## a-InGaZnO4 (cooling rate 3 K/ps), O atom (bonded to 1 In and 2 Ga; 2.71 Å from the defect) at interstitial H (charge -1; as H on metal; nearest metals Zn at 1.5 Å, Ga at 2.5 Å, Ga at 2.7 Å, In at 2.9 Å and Ga at 3.0 Å)
r2SCAN results
remark: not checked against measurements; a learned potential made the glass; usually not the lowest form at this charge; includes a lasting rearrangement of the glass; without the cell's charged background, about 0.2 eV higher per unit of positive charge; with the core hole its sign may differ
initial-state O 1s core-level shift (CLS) from the mean O binding energy in the defect-free film: -0.40 eV
O 1s binding energy shift in the initial-state approximation, relative to the same atom without the defect: 0.05 eV